Calculated properties

With RPBE//r2SCAN+rVV10, we obtain for the reaction O-H* + SiMe3(NC4H8) → O-SiMe3* + pyrrolidine (first ligand exchange) on m-HfO2(-111) surface with mixed hydroxylation, 2.3 bridging and 2.3 terminal OH per nm² (1.31 nm² supercell) (remark: not checked against measurements) an E_ads before reaction (negative = bound) of 0.83 eV, a reaction energy from separated reactants to separated products of -0.41 eV, a reaction energy from separated reactants to adsorbed products, before desorption of 0.23 eV and a product desorption energy of -0.64 eV.

With RPBE//r2SCAN+rVV10, we obtain for the etch step (*O)3SiF + HF(g) → (*O)2SiF2 + *OH (HF breaking the Si-O back bond) on α-cristobalite SiO2(101) with 4.9 Q3 silanols per nm² (1.63 nm² supercell) (remark: not checked against measurements) an E_ads before reaction (negative = bound) of -0.36 eV, a reaction energy referenced to the separated reactants of 0.72 eV and a minimum ΔE_rxn over the sites sampled (separated reactants → product) of -0.06 eV.

With RPBE//r2SCAN+rVV10, we obtain for the etch step (*Si)2(*SiF)SiF + H2O(g) → (*Si)2SiF(OH) + *SiHF (H2O breaking the Si-Si dimer bond) on Si(100)-2×1 with the dangling bond of every dimer atom saturated by one F (cell area 1.18 nm²) (remark: not checked against measurements) an adsorption energy E_ads before reaction (negative = exothermic) of -0.01 eV and a ΔE_rxn from isolated reactants to product of -0.52 eV.

Calculations on the reaction NH3(g) → NH2* + H* (dissociative adsorption) at two neighbouring top atoms (bare C and bare C) on otherwise hydrogen-covered 4H-SiC(000-1) (0.98 nm² supercell) with ωB97M-V//r2SCAN+rVV10 (remark: not checked against measurements) yield an E_ads before reaction (negative = bound) of -1.38 eV and an energy of reaction, from isolated reactants to product of -3.39 eV.

Calculations on the ligand transfer F* + SiCl4 → Cl* + SiFCl3, which hands Cl to a top Al atom (originally bonded to 2 O and 2 F) on a-Al2O3 surface, F surface density 7.2 nm⁻² (1.11 nm² supercell) with rev-vdW-DF2//r2SCAN+rVV10 (remark: not checked against measurements; one patch of a glass that a learned potential made; the surface is metastable, as it has a lower form) yield an E_ads before reaction (negative = bound) of -0.45 eV, a reaction energy from the separated reactants to the separated products of -0.24 eV, a reaction energy from the separated reactants to the adsorbed products, before desorption of -0.51 eV and an E_des of the gaseous product of 0.27 eV.

Calculations on the etch step NF3(g) → F (on 2 Cu) + NF2 (on 2 Cu) (NF3 breaking its N-F bond) on bare Cu(110) (1.08 nm² cell) with r2SCAN+rVV10 (remark: not checked against measurements) yield an E_ads before reaction (negative = bound) of -0.36 eV and a reaction energy referenced to the separated reactants of -2.95 eV.

Calculations on the etch step (*Si)2GeF2 + HF(g) → (*Si)GeF3 + *SiH (HF breaking the Ge-Si back bond; once the site has reacted with 1 HF) on Si0.5Ge0.5(100) 2×1 with a single H bonded to each dimer atom (1.22 nm² cell, Ge site starting with 1.74 and 1.76 Å bonds to F and 2.39 and 2.39 Å bonds to Si) with ωB97M-V//r2SCAN+rVV10 (remark: not checked against measurements; one random arrangement of the alloy) yield an E_ads before reaction (negative = bound) of -0.43 eV and a reaction energy referenced to the separated reactants of -0.34 eV.

With rev-vdW-DF2//r2SCAN+rVV10, we obtain for the reaction (O)2GaMe* + H2O → (O)2Ga(OH)* + CH4 (co-reactant's ligand exchange; following O-H* + GaMe3 → O-GaMe2* + CH4 and then O-H* + O-GaMe2* → (O)2GaMe* + CH4; the grafted Ga is bonded to two O and two OH of the surface) on hydroxylated β-Ga2O3(010), with 5.8 terminal OH and 5.8 bridging OH per nm² (1.37 nm² cell) (remark: not checked against measurements) an E_ads before reaction (negative = bound) of -1.00 eV, a reaction energy from separated reactants to separated products of -0.40 eV, an energy change from the separated reactants to the separated products, at the energetically preferred site found of -0.74 eV, a reaction energy from separated reactants to adsorbed products, before desorption of -0.60 eV and a product desorption energy of 0.20 eV.

Calculations on the reaction RuO4 → RuO3* + O* (dissociative adsorption) on adsorbate-free Pt(111) (1.07 nm² supercell) with r2SCAN+rVV10 (remark: not checked against measurements; a structure isn't fully relaxed; its electronic state is in doubt) yield an E_ads before reaction (negative = bound) of -2.36 eV.

With HSE06-D3(BJ)//r2SCAN+rVV10, we obtain for the reaction NH3(g) → NH2* + H* (dissociative adsorption; NH2 goes to the Al atom and H to the N atom) at two bonded surface atoms (bare Al and bare N) on clean AlN(10-10) (1.23 nm² cell) (remark: not checked against measurements) an E_ads before reaction (negative = bound) of -1.96 eV and an energy of reaction, from isolated reactants to product of -2.53 eV.

Calculations on the reaction O-H* + Ti(NMe2)4 → O-Ti(NMe2)3* + HNMe2 (first ligand exchange) on amorphous Ta2O5 with 4.7 OH per nm² (1.27 nm² cell) with ωB97M-V//r2SCAN+rVV10 (remark: not checked against measurements; one patch of a glass that a learned potential made) yield an E_ads before reaction (negative = bound) of -1.45 eV, a reaction energy from separated reactants to separated products of -1.79 eV, an energy change from the separated reactants to the separated products, at the energetically preferred site found of -1.90 eV, a reaction energy from separated reactants to adsorbed products, before desorption of -2.22 eV and a product desorption energy of 0.43 eV.

With r2SCAN+rVV10, we obtain for the etch step *ZrF5 + HF(g) → *ZrF5-F + H (on 1 O) (HF splitting its H-F bond) on fluorinated monoclinic ZrO2(-111), with 18.0 F per nm² (cell area 1.33 nm²) (remark: not checked against measurements; the surface is metastable, as it has a lower form) an adsorption energy E_ads before reaction (negative = exothermic) of -0.79 eV.

With HSE06-D3(BJ)//r2SCAN+rVV10, we obtain for the reaction S-H* + SiMe3(NMe2) → S-SiMe3* + HNMe2 (first ligand exchange) on zinc-blende ZnS(110), with one H2S for each top Zn, a third of them split into SH and H (1.22 nm² supercell) (remark: not checked against measurements; the reference surface relaxed to a lower form) an E_ads before reaction (negative = bound) of -0.53 eV, a reaction energy from separated reactants to separated products of 1.24 eV, an energy change from the separated reactants to the separated products, at the energetically preferred site found of -0.59 eV, a reaction energy from separated reactants to adsorbed products, before desorption of 0.76 eV and a product desorption energy of 0.48 eV.

With RPBE//r2SCAN+rVV10, we obtain for the reaction AsH3(g) → AsH2* + H* (dissociative adsorption; AsH2 goes to the Si atom and H to the Ge atom) at the two atoms of one dimer (bare Si and bare Ge) on bare Si0.75Ge0.25(001)-2×1 surface, epitaxially strained to silicon (−1.0%) (2.36 nm² supercell) (remark: not checked against measurements; one random arrangement of the alloy) an E_ads before reaction (negative = bound) of -0.39 eV and an energy of reaction, from isolated reactants to product of -1.29 eV.

Calculations on the reaction N-SiH2I* + N → N-SiHI* + NH (hydrogen abstraction by a radical; following N-H* + SiH2I2 → N-SiH2I* + HI; the grafted Si is bonded to one NH of the surface) on β-Si3N4(0001) functionalized with 6.0 NH2 and 6.0 NH per square nanometer (cell area 1.50 nm²) with RPBE//r2SCAN+rVV10 (remark: not checked against measurements; no other adsorption site was searched) yield an adsorption energy E_ads of the reactant (negative = exothermic) of 0.03 eV.

Calculations on the ligand transfer Cl* + Sn(acac)2 → acac* + SnCl(acac), which hands acac to a top Mg atom (originally bonded to 5 Cl) on MgCl2(10-14) (1.56 nm² supercell) with rev-vdW-DF2//r2SCAN+rVV10 (remark: not checked against measurements) yield an E_ads before reaction (negative = bound) of -1.58 eV, a reaction energy from the separated reactants to the separated products of -0.59 eV, a reaction energy from the separated reactants to the adsorbed products, before desorption of -0.99 eV and an E_des of the gaseous product of 0.39 eV.

Calculations on the reaction Si2H6(g) + H* → Si2H5* + H2(g) (exchange with a surface group; the molecule's Si atom gives one of its own H atoms to the leaving group, and takes the surface's) at a surface Ge atom on H-passivated Ge(111) (1.25 nm² supercell) with ωB97M-V//r2SCAN+rVV10 (remark: not checked against measurements) yield an E_ads before reaction (negative = bound) of -0.27 eV, a reaction energy from separated reactants to separated products of -0.41 eV, a reaction energy from separated reactants to adsorbed products, before desorption of -0.46 eV and a product desorption energy of 0.05 eV.

Calculations on the reaction N-H* + Hf(NMe2)4 → N-Hf(NMe2)3* + HNMe2 (first ligand exchange) on GaN(10-10), outermost Ga atoms each bonded to one NH2, outermost N atoms each bonded to one H (0.99 nm² supercell) with HSE06-D3(BJ)//r2SCAN+rVV10 (remark: not checked against measurements) yield an E_ads before reaction (negative = bound) of -1.23 eV, a reaction energy from separated reactants to separated products of -0.98 eV, an energy change from the separated reactants to the separated products, at the energetically preferred site found of -1.06 eV, a reaction energy from separated reactants to adsorbed products, before desorption of -1.13 eV and a product desorption energy of 0.15 eV.

With ωB97M-V//r2SCAN+rVV10, we obtain for the reaction O-ZnEt* + H2O → O-Zn(OH)* + C2H6 (co-reactant's ligand exchange; following O-H* + ZnEt2 → O-ZnEt* + C2H6; the grafted Zn is bonded to one O and one OH of the surface) on hydroxylated bixbyite In2O3(111), with 3.4 bridging OH per nm² (1.78 nm² cell) (remark: not checked against measurements) an E_ads before reaction (negative = bound) of -1.02 eV, a reaction energy from separated reactants to separated products of -0.42 eV, an energy change from the separated reactants to the separated products, at the energetically preferred site found of -0.63 eV, a reaction energy from separated reactants to adsorbed products, before desorption of -0.79 eV and a product desorption energy of 0.37 eV.

Calculations on the reaction C2H2(g) → C2H2* (addition to dangling bonds; one C atom bonds to each site) at two neighbouring top atoms (bare C and bare C) on otherwise H-passivated C(111) diamond surface (0.88 nm² supercell) with ωB97M-V//r2SCAN+rVV10 (remark: not checked against measurements; a structure isn't fully relaxed; its electronic state is in doubt) yield an E_ads before reaction (negative = bound) of -0.22 eV and an energy of reaction, from isolated reactants to product of -4.77 eV.

With HSE06-D3(BJ)//r2SCAN+rVV10, we obtain for the etch step CH2F2(g) → CH2F (on 1 O and 1 Sr) + F (on 2 Sr) (CH2F2 breaking its C-F bond) on bare SrO-terminated tetragonal SrTiO3(001) (1.21 nm² supercell) (remark: not checked against measurements) an E_ads before reaction (negative = bound) of -0.54 eV and a reaction energy referenced to the separated reactants of -2.33 eV.

With HSE06-D3(BJ)//r2SCAN+rVV10, we obtain for the ligand transfer F* + SiCl2(CH3)2 → Cl* + SiFCl(CH3)2, which hands Cl to a top Ti atom (originally bonded to 4 O and 2 F) on fluorinated anatase TiO2(101) at 10.3 F/nm² (1.16 nm² supercell) (remark: not checked against measurements) an E_ads before reaction (negative = bound) of -0.48 eV, a reaction energy from the separated reactants to the separated products of -0.28 eV and a reaction energy from the separated reactants to the adsorbed products, before desorption of 0.11 eV.

With HSE06-D3(BJ)//r2SCAN+rVV10, we obtain for the reaction Si2H6(g) → SiH3* + SiH3* (dissociative adsorption; SiH3 goes to the Ge atom and SiH3 to the Sn atom) at the two atoms of one dimer (bare Ge and bare Sn) on otherwise H-covered Ge(001) with a (2×1) reconstruction (2.56 nm² supercell) (remark: not checked against measurements) an E_ads before reaction (negative = bound) of -0.62 eV and an energy of reaction, from isolated reactants to product of -1.99 eV.

Calculations on the reaction HfCl4 → HfCl3* + Cl* (dissociative adsorption) on adsorbate-free Ir(111) (1.02 nm² supercell) with RPBE//r2SCAN+rVV10 (remark: not checked against measurements) yield an E_ads before reaction (negative = bound) of 0.09 eV and an energy of reaction, from isolated reactants to product of 0.27 eV.